First-principles data

Q: What does PBE+U give for Ba4VRe2O12 (barium vanadium rhenium oxide) in R-3m, rhombohedral?
A: The net magnetization is 0.16 μB per atom.

Task: estimate the GGA-PBE result for MoReTe4 (molybdenum rhenium telluride) in P-6m2, hexagonal.
Answer: net magnetization 0.09 μB per atom